When Si substituting for In in InGaSb2 (C222) (1 in 8) is calculated with DFT (PBEsol), the density of states N(E) averaged over approximately EF ± 0.4 eV is 0.419 states/eV per atom.
When Rb2AgRhCl6 (Fm-3m) is calculated with HSE12s, the computed minimum direct energy gap is 2.747 eV.
We ran r2SCAN meta-GGA on the (010) surface plane of monoclinic SrTa2O6 (strontium metatantalate) (C2/m, #12) (film 3.9 angstroms in thickness) and found that its IP is 7.35 eV.
When a neutral B interstitial in BaSi6 (Cmcm) (28-atom cell) is calculated with DFT (PBEsol) (remark: doubtful: it relaxed to a cell whose proportions differ from the given one's by over 8%), the density of states N(E) averaged over approximately EF ± 0.4 eV is 0.321 states/eV per atom.
When an isolated sheet of monoclinic Mo3S2SeTe3 (Cm, #8) (thickness 1 layer) is calculated with mTASK, the computed minimum direct energy gap is 1.527 eV.
When tetragonal CaTi2Ir2 (I4/mmm, #139) is calculated with MACE-MPA-0 (machine-learned potential), the compression modulus is 116 GPa.
We ran HSE06 hybrid DFT on Pd_Si in hexagonal tungsten silicide (P6222, #180) (on 1 of 18 sublattice sites) (remark: doubtful: it includes the strain energy of another functional's geometry) and found that its substitutional energy is 0.31 eV.
We ran r2SCAN meta-GGA on Ir_S[0] (site 2 of 2) in monoclinic CuIrS2 (P21/m, #11) (32-site supercell, all Δμ = 0 relative to the elemental phases) (remark: doubtful: it includes the strain energy of another functional's geometry) and found that its E_f is 3.93 eV.
We ran DFT (PBEsol) on Au_Zn in tetragonal Ba3Pd4Zn4 (I-42m, #121) (on 1 of 12 sublattice sites) and found that its density of states N(E) averaged over approximately EF ± 0.4 eV is 0.548 states/eV per atom.
We ran HSE06 hybrid DFT on Li_Ru in CsCl-type ruthenium monosilicide (Pm-3m, #221) (on 1 of 16 sublattice sites) (remark: doubtful: it includes the strain energy of another functional's geometry) and found that its substitutional energy is 2.43 eV.
We ran r2SCAN+SOC on the (110) surface plane of orthorhombic CaRu2Ga3 (Cmcm, #63) (film 6.0 angstroms in thickness) and found that its density of states N(E) averaged over approximately EF ± 0.2 eV is 0.625 states/eV per atom.
We ran DFT (PBEsol) on tetragonal Ti2Ta5Nb (I4/mmm, #139) and found that its density of states N(E) averaged over approximately EF ± 0.4 eV is 1.477 states/eV per atom.
When Zn_Bi[0] (site 2 of 3) in orthorhombic La4Zn3Bi8 (Fmm2, #42) (30-site supercell, all Δμ = 0 relative to the elemental phases) is calculated with MACE-MPA-0 (machine-learned potential), the E_f is 1.00 eV.
We ran PET-MAD-S 1.6 (machine-learned potential) on a neutral Mo vacancy in Ta3Mo (P-1) (32-atom cell, Ta-rich) and found that its E_f is 3.21 eV.
We ran SevenNet-0 (machine-learned potential) on tetragonal TaAg4 (I4/m, #87) and found that its compression modulus is 111 GPa.
We ran WC on the (100) surface plane of monoclinic Cd5HgTe6 (C2, #5) (film 20.7 angstroms in thickness) and found that its IP is 5.07 eV.